Au2CuInBi (space group P3m1)
functional: GGA-PBE
near-Fermi-level density of states (DOS, window half-width ≈ 0.2 eV): 0.383 states/eV per atom